MoSb in P6_3/mmc by GGA-PBEsol -> theoretical density 8.675 g/cm³, average nearest-neighbor distance ⟨d_NN⟩ 2.702 Å, unit cell dimension a 4.302 Å, lattice parameter c 5.199 Å, average distance from the Mo site to its 8 nearest neighbors 2.753 Å